Simulation summary

(101̄1) BaAgP surface in No. 194 by DFT-r2SCAN → surface energy per unit area 0.71 J/m2